Simulation summary

formula, functional, remark, "adatom adsorption energy E_ads (gas-phase atom as zero, negative if bound) [eV]"
O adatom on Ag(100), RPBE, not checked against measurements, -3.347
single gold adatom on tantalum (110) subjected to 1.5% in-plane biaxial compression, PBEsol, the same calculation in r2SCAN+rVV10 missed its lab check on metal adatoms, -4.588